Simulation summary

| crystal | symmetry | case | theory | result |
|---|---|---|---|---|
| SrNi2Ir | R3m, no. 160 | 193Ir Mössbauer spectroscopy | r2SCAN meta-GGA | nuclear quadrupole splitting of Ir 2.67 mm/s; EFG V_zz (Ir) 17.3 ×10²¹ V/m²; η_Q(Ir) 0.00 |
| Zr5AuZn4 | P4/mmm, no. 123 | 197Au Mössbauer spectroscopy | r2SCAN meta-GGA | nuclear quadrupole splitting of Au -1.82 mm/s; EFG V_zz (Au) -17.2 ×10²¹ V/m²; η_Q(Au) 0.00 |
| Ti4AuC3 | P63/mmc | 197Au Mössbauer spectrum | r2SCAN meta-GGA | nuclear quadrupole splitting of Au -3.78 mm/s; EFG V_zz (Au) -35.7 ×10²¹ V/m²; η_Q(Au) 0.00 |
| AgAuSe4 | P2/c, no. 13 | 197Au Mössbauer spectroscopy | r2SCAN meta-GGA | nuclear quadrupole splitting of Au 2.60 mm/s; EFG V_zz (Au) 24.3 ×10²¹ V/m²; η_Q(Au) 0.23 |
| CsAuCl4 | C2/c | 197Au Mössbauer spectrum | r2SCAN+rVV10 | nuclear quadrupole splitting of Au -0.32 mm/s; EFG V_zz (Au) -2.78 ×10²¹ V/m²; η_Q(Au) 0.71 |
| MnAu6Zn12 | R-3, no. 148 | 197Au Mössbauer spectroscopy | r2SCAN meta-GGA | nuclear quadrupole splitting of Au 1.65 mm/s; EFG V_zz (Au) 14.8 ×10²¹ V/m²; η_Q(Au) 0.54 |
| Hf2FeIr | P4/mmm, no. 123 | 193Ir Mössbauer spectroscopy | r2SCAN meta-GGA | nuclear quadrupole splitting of Ir -1.91 mm/s; EFG V_zz (Ir) -12.4 ×10²¹ V/m²; η_Q(Ir) 0.00 |
| MgPdIr2O6 | Cmmm, no. 65 | 193Ir Mössbauer spectroscopy | r2SCAN meta-GGA | nuclear quadrupole splitting of Ir 1.93 mm/s; EFG V_zz (Ir) 11.2 ×10²¹ V/m²; η_Q(Ir) 0.88 |
| Y3IrPd2In3 | P-62m, no. 189 | 193Ir Mössbauer spectroscopy | r2SCAN meta-GGA | nuclear quadrupole splitting of Ir 1.94 mm/s; EFG V_zz (Ir) 12.6 ×10²¹ V/m²; η_Q(Ir) 0.00 |
| KHg2AuBr8 | P-1, no. 2 | 197Au Mössbauer spectroscopy | r2SCAN+rVV10 | nuclear quadrupole splitting of Au -0.61 mm/s; EFG V_zz (Au) -5.19 ×10²¹ V/m²; η_Q(Au) 0.85 |
| Ca2FeIr2 | Immm | 193Ir Mössbauer spectrum | r2SCAN meta-GGA | nuclear quadrupole splitting of Ir -3.53 mm/s; EFG V_zz (Ir) -20.3 ×10²¹ V/m²; η_Q(Ir) 0.90 |
| Ag2PbIrCl8 | P2/m, no. 10 | 193Ir Mössbauer spectroscopy | r2SCAN+rVV10 | nuclear quadrupole splitting of Ir -0.61 mm/s; EFG V_zz (Ir) -3.95 ×10²¹ V/m²; η_Q(Ir) 0.16 |
| Cu2ZnIrO6 | P1, no. 1 | 193Ir Mössbauer spectroscopy | r2SCAN meta-GGA | nuclear quadrupole splitting of Ir -1.14 mm/s; EFG V_zz (Ir) -6.71 ×10²¹ V/m²; η_Q(Ir) 0.80 |
| Zr3CuAu2Al3 | P-62m, no. 189 | 197Au Mössbauer spectroscopy | r2SCAN meta-GGA | nuclear quadrupole splitting of Au -2.16 mm/s; EFG V_zz (Au) -20.4 ×10²¹ V/m²; η_Q(Au) 0.00 |
| Sr2AgIrO6 | P-1, no. 2 | 193Ir Mössbauer spectroscopy | r2SCAN meta-GGA | nuclear quadrupole splitting of Ir -2.00 mm/s; EFG V_zz (Ir) -12.4 ×10²¹ V/m²; η_Q(Ir) 0.56 |
| CaIrGe2 | Cmcm, no. 63 | 193Ir Mössbauer spectroscopy | r2SCAN meta-GGA | nuclear quadrupole splitting of Ir -1.70 mm/s; EFG V_zz (Ir) -10.5 ×10²¹ V/m²; η_Q(Ir) 0.52 |